r2SCAN+rVV10 gives a 5-layer stack of WSe2 in AbA CaC AbA BaB AbA stacking (site letters run upward through the stack, cations lowercase and anions uppercase) (remark: not checked against measurements) an EC − E_vac,top at 0.53 of the Γ→K path of -3.845 eV, a layer 1 contribution to the CBM (layers counted from the bottom) of 7 %, a layer 2 contribution to the CBM (layers counted from the bottom) of 26 %, a layer 3 contribution to the CBM (layers counted from the bottom) of 31 %, a layer 4 contribution to the CBM (layers counted from the bottom) of 27 % and a layer 5 contribution to the CBM (layers counted from the bottom) of 10 %.
rev-vdW-DF2 with spin-orbit coupling predicts that a 5-layer stack of BN in Ab Bc Cb Bc Ab stacking (site letters run upward through the stack, cations lowercase and anions uppercase) (remark: not checked against measurements) has a conduction band minimum at M relative to the top vacuum level of -1.970 eV, a layer 1 contribution to the CBM (layers counted from the bottom) of 6 %, a layer 2 contribution to the CBM (layers counted from the bottom) of 23 %, a layer 3 contribution to the CBM (layers counted from the bottom) of 42 %, a layer 4 contribution to the CBM (layers counted from the bottom) of 23 % and a layer 5 contribution to the CBM (layers counted from the bottom) of 6 %.
HSE06 on r2SCAN+rVV10 geometries gives a 5-layer stack of MoS2 in AbA BaB CbC BcB CbC stacking (sites lettered from the bottom, anions in capitals) (remark: not checked against measurements) a conduction band minimum at K relative to the top vacuum level of -4.219 eV, a layer 1 contribution to the CBM (layers counted from the bottom) of 0.00 %, a layer 2 contribution to the CBM (layers counted from the bottom) of 0.00 %, a layer 3 contribution to the CBM (layers counted from the bottom) of 50 %, a layer 4 contribution to the CBM (layers counted from the bottom) of 50 % and a layer 5 contribution to the CBM (layers counted from the bottom) of 0.00 %.
HSE06 on r2SCAN+rVV10 geometries gives a 5-layer stack of WS2 in AbA BcB CbC BaB AcA stacking (site letters run upward through the stack, cations lowercase and anions uppercase) (remark: not checked against measurements) a conduction band minimum at K relative to the top vacuum level of -3.946 eV, a layer 1 contribution to the CBM (layers counted from the bottom) of 100 %, a layer 2 contribution to the CBM (layers counted from the bottom) of 0.00 %, a layer 3 contribution to the CBM (layers counted from the bottom) of 0.00 %, a layer 4 contribution to the CBM (layers counted from the bottom) of 0.00 % and a layer 5 contribution to the CBM (layers counted from the bottom) of 0.00 %.